Calculated properties

Calculations on Si3H8 adsorbed on amorphous HfO2 with 6.7 OH per 100 Å² of surface (supercell area of 1.19 nm²) with r²SCAN+rVV10 (remark: one patch of a glass that a learned potential made) yield a shortest distance from the molecule's H to the surface's Hf of 2.64 Å.